| formula | space group | case | method | tensile surface stress τ averaged over in-plane directions [N/m] |
|---|---|---|---|---|
| Hf2In | I4/mmm | (103) surface, ending in Hf2In over Hf2In | r²SCAN | 1.6 |
| full-Heusler GaFeCo2(110) | - | top layer GaFeCo2, then GaFeCo2 | r²SCAN | 1.9 |
| cubic Pd3CdO4(110) | Pm-3n | top layer half a layer of CdO2, then Pd | r²SCAN | 2.4 |
| TiCrAs2 | P-3m1 | (01-11) surface, ending in Cr over 2 As | r²SCAN | -0.2 |
| tetragonal CuAg2AsS4(110) | I-4 | top layer half a layer of AgCu, then S | r²SCAN | 0.1 |
| B2 InNi(100) | - | top layer half a layer of In, then Ni | r²SCAN | 1.9 |
| monoclinic In4Se3S2(31-2) | C2/m | top layer S, then In4Se3 | r²SCAN+rVV10 | 0.3 |
| alpha-yttrium trialuminide(10-10) | - | top layer Y, then Al | r²SCAN | 0.3 |
| hexagonal SnAuY(10-10) | P63mc | top layer half a layer of Y, then AuSn | r²SCAN | 0.0 |
| MnIr4 | I4/m | (121) surface, ending in MnIr4 over MnIr4 | r²SCAN | 3.5 |
| triclinic SnK2Se3(001) | P-1 | top layer Se, then K | r²SCAN+rVV10 | 0.2 |
| hexagonal Al3NiNb2(10-10) | P63/mmc | top layer Nb2Al, then 2 Al | r²SCAN | 1.2 |
| monoclinic AlAu4Mg(001) | C2/m | top layer half a layer of Al, then Au | r²SCAN | 1.1 |
| CaPtSi | P21/c | (100) surface, ending in Ca over Si | r²SCAN | 0.7 |
| orthorhombic SnCu3F8(101) | C222 | top layer CuF2, then CuSnF4 | r²SCAN | 0.0 |
| Fe2VSi | Fm-3m | (111) surface, ending in half a plane of V over Fe | r²SCAN | 1.1 |
| monoclinic BiGdO4(010) | C2/c | top layer 2 O, then Gd | r²SCAN | 1.1 |
| hexagonal Sn2Mo(10-10) | P6222 | top layer half a layer of Mo2Sn4, then Sn | r²SCAN | 1.2 |
| monoclinic BaTi2O5 (barium dititanate) | C2/m | (001) surface, top layer half a layer of Ba, then O | r²SCAN | 0.7 |
| monoclinic V4Mg2O9(10-1) | C2/c | top layer 2 O, then O | r²SCAN | 0.1 |
| hexagonal PbHgYb(11-20) | P63/mmc | top layer PbHgYb, then PbHgYb | r²SCAN | 1.9 |
| Y3Co | Pnma | (010) surface, ending in Y over YCo | r²SCAN | 0.7 |
| monoclinic Ag2VO8P2(100) | P21/c | top layer O (out of AgO), then Ag (out of AgO) and OP | r²SCAN+U | 1.1 |
| Au2Ga2Sn | P63/mmc | (0001) surface, ending in Ga over Au | r²SCAN | 0.2 |
| orthorhombic Na2CsBO3(110) | Pmmn | top layer half a layer of Cs, then Na | r²SCAN | 0.8 |
| hexagonal close-packed thallium metal(10-11) | - | top layer Tl, then Tl | r²SCAN | 0.9 |
| orthorhombic BiGa4As3(010) | Amm2 | top layer half a layer of As, then Ga | r²SCAN+rVV10 | 0.8 |
| orthorhombic Al8Ir2V(123) | Immm | top layer Al8Ir2V, then Al8Ir2V | r²SCAN | 2.6 |
| rhombohedral K3CO3F(10-14) | R-3c | top layer K, then O | r²SCAN | 0.1 |
| tetragonal Ga2Rh4FeY(001) | P4/mmm | top layer half a layer of YGa, then 2 Rh | r²SCAN | 1.7 |
| Nb4VSi3 | I4/mcm | (101) surface, ending in Nb over Si | r²SCAN | 1.0 |
| orthorhombic In6Ni3La(011) | Pmmn | top layer La, then In | r²SCAN | 1.8 |